HISS run on Fe3CoNi12 in P4/mmm finished: theoretical band gap = 0.00 eV
DFT-LDA run on Ag1 Cu2 S8 Sn3 in R-3m, on the lattice of Ti3Cu2AgS8 finished: theoretical band gap = 0.00 eV
DD-RSH-CAM run on H8 Si1 in I-4m2, at 2 GPa finished: theoretical band gap = 10.28 eV
HSE run on Cd3 Hg1 Se4 in Pmm2 finished: theoretical band gap = 1.09 eV
GGA-PBEsol run on C1 Mg2 in Fm-3m finished: theoretical band gap = 0.69 eV
optB88-vdW run on In2 O1 Ti6 in P-3m1, started as P-3m1 finished: theoretical band gap = 0.00 eV
rSCAN run on Al2 Ni1 in C2/m, +1.5% biaxial strain in the (100) plane finished: theoretical band gap = 0.00 eV
MS2 run on Ag1 F2 K1 in Pmma finished: theoretical band gap = 1.17 eV
HSE run on O5 W2 in C2/c, -3% biaxial strain in the (001) plane (remark: doubtful) finished: theoretical band gap = 0.44 eV
GGA-PBEsol run on Al1 Mo8 Ni1 Ti2 in P-1, at 3 GPa finished: theoretical band gap = 0.00 eV
r²SCAN run on Lu1 P5 Y4 in I4/m, +2% biaxial strain in the (001) plane finished: theoretical band gap = 0.00 eV
HSE06+D3 run on P1 S2 in C2/m finished: theoretical band gap = 1.34 eV